At the r²SCAN level, an interstitial C atom in zinc-blende ZnS in F-43m shows a distance from the C atom to its nearest neighbour, S (charge +1) of 1.60 Å, a distance from the C atom to its nearest neighbour, S (charge -1) of 1.72 Å and a distance from the C atom to its nearest neighbour, S (charge -2) of 1.77 Å.